Crystal & Case & Functional & Remark & WF shift vs. uncoated substrate (flat-band vacuum-level step) [eV] \\
\hline
bare α-Al2O3(1-102) & ordered monolayer of the phosphonic acid C4H11O3P (R-PO(OH)2 → RPO3H* + H*, R = butyl, H* on a surface anion), 4.11 molecules per nm², 1 per cell & r²SCAN+rVV10 on rev-vdW-DF2 geometries & this kind of calculation missed its lab check; such changes were mostly too negative & -1.14 \\